{"compound": "Cu", "space_group": "#225", "system": "(100) cleavage through a layer of substitutional Zr on Cu sites, Zr areal density 3.92 nm⁻², i.e. 1 per 4 in-plane primitive cells, uncharged cell, interlayer spacing 1.79 Å at the cut", "method": "PBEsol on rescaled r2SCAN geometries", "remark": "the same calculation in r2SCAN missed its lab check", "change in relaxed work of separation per Zr atom (bulk-to-surface segregation energy, negative if embrittling) [eV]": -0.46, "relative change in relaxed W_sep vs. the pure crystal [%]": -8.0}